Computed values

According to r²SCAN, a cesium-on-barium substitution (CsBa) (site 1 of 2) in 4H-RuBaO3 (on 1 of 8 sublattice sites) has a DOS near E_F (about ±0.4 eV) of 0.603 states/eV per atom.

According to r2SCAN+rVV10, neutral interstitial boron (B_{i}) in tetragonal Mg3BN3 (P4/mmm, #123) (56-atom cell, μ_i = μ_i(pure element)) has an E_f of 2.00 eV.

At the LDA level, the (110) surface of ZrAu (P4/mmm) (10.7 Å film) shows a WF of 3.77 eV.

At the r²SCAN level, a selenium-on-vanadium substitution (Se_{V}) in tetragonal VLaO4 (on 1 of 8 sublattice sites) shows a lattice parameter a of 7.461 Å, a unit cell dimension c of 6.559 Å, an average bond length at the dopant site (4 nearest neighbors) of 1.641 Å and a ΔV_atom/V_atom of 0.071 %.

At the HISS level, tetragonal Cu2Rh4Sc2B (I4/mmm, #139) shows a DOS near E_F (about ±0.4 eV) of 0.180 states/eV per atom.

According to HSE06, a boron-on-carbon substitution (BC) (site 1 of 4) in monoclinic Ge11SiC4 (Pm, #6) (on 1 of 8 sublattice sites) has a theoretical ε(lowest unoccupied) − ε(highest occupied) of 0.000 eV.

At the HSE06 level, Ag substituting for Ni in TiNiAl5 (P4/mmm) (1 in 4) shows a substitutional energy of 2.66 eV.

At the PBEsol+DMFT level, MoWB4 (Cm) shows a maximum long-time d-shell magnetic moment in the paramagnetic phase of 0.073 μB, a largest instantaneous d-shell magnetic moment of 1.722 μB and a quasiparticle mass renormalization of 1.041.

At the PBEsol level, hexagonal AgPd (P-6m2, #187) shows a DOS near E_F (about ±0.2 eV) of 0.472 states/eV per atom and a mean carrier speed at the Fermi energy of 6.589 10⁵ m/s.

At the PBEsol level, a neutral phosphorus-on-nitrogen antisite defect (PN) (site 4 of 5) in monoclinic Al5InN5P (Cm, #8) (36-atom cell, μ_i = μ_i(pure element)) shows an E_f of 2.99 eV.

At the HSE06 level, an aluminum-on-silicon substitution (AlSi) in orthorhombic Ir2Si (Pnma, #62) (on 1 of 8 sublattice sites) shows a substitutional energy of -0.27 eV.

According to r²SCAN, the (11-20) surface plane of hexagonal Nb2BAs (P6_3/mmc, #194) (8.4 Å slab) has a mean nearest-neighbour (NN) spacing of 2.310 Å, a z_max − z_min of the slab's atomic positions of 7.274 Å and a shortest interatomic distance of 2.180 Å.

At the r²SCAN level, monoclinic Sn2Zn2AsSb3 (C2, #5) shows an average distance from Sn to its 4 nearest neighbors of 2.785 Å.

According to PBEsol, cubic AgTeF6 (Fm-3m, #225) has a Poisson's ratio (Hill) of 0.385.

At the r²SCAN level, the (311) surface plane of cubic In2Au (Fm-3m, #225) (7.9 Å slab) shows a DOS near E_F (about ±0.2 eV) of 0.439 states/eV per atom.

According to r²SCAN, the (11-20) surface plane of hexagonal Ni3Ru5 (P-6m2, #187) (4.0 Å slab) has a mean nearest-neighbour (NN) spacing of 2.388 Å, a z_max − z_min of the slab's atomic positions of 2.455 Å and a shortest interatomic distance of 2.287 Å.